DFT results

According to DD-PBE0 + transition-state theory with r²SCAN prefactors, hydrogen interstitial (H_i) in a-In-Hf-Zn-O with In:Hf:Zn = 3:1:2 (145-atom supercell, sample 4) (remark: a learned potential made the glass; the activation energy is too high, to judge by measurements on In-Ga-Zn oxides) has a log₁₀(D / cm² s⁻¹) in charge state +1 at 100 °C of -18.3, a log₁₀(D / cm² s⁻¹) in charge state +1 at 200 °C of -15.0, a log₁₀(D / cm² s⁻¹) in charge state +1 at 300 °C of -12.8 and a log₁₀(D / cm² s⁻¹) in charge state +1 at 400 °C of -11.2.
At the HSE06 (relaxed in HSE06) + transition-state theory with r²SCAN prefactors level, low-density amorphous InGaZnO4 (4.75 g/cm³) with an O vacancy (168-atom supercell, sample 8) (remark: a learned potential made the glass; not checked against measurements; corrected for the glass's own relaxation; a lower path may be missing) shows a log₁₀(D / cm² s⁻¹) in charge state +2 at 100 °C of -20.8, a log₁₀(D / cm² s⁻¹) in charge state +2 at 200 °C of -16.9, a log₁₀(D / cm² s⁻¹) in charge state +2 at 300 °C of -14.4 and a log₁₀(D / cm² s⁻¹) in charge state +2 at 400 °C of -12.7.